First-principles data

| compound | case | functional | shortest Pt–Ga bond length, q = 0 [Å] |
|---|---|---|---|
| GaSb-I | platinum interstitial | hybrid DFT (HSE06) | 2.53 |